* gas-phase silylation MoH2Cp2 + SiH4 → MoH2(SiH3)Cp + CpH: ωB97X-D3(BJ) (remark: an atom bridges the metal and another atom in the product) Mo-Si bond length in the first product (bond formed by the reaction) 2.33 Å, Mayer bond index for the Mo-Si bond formed in the first product 1.07, first product's Hirshfeld charge on molybdenum 0.31 e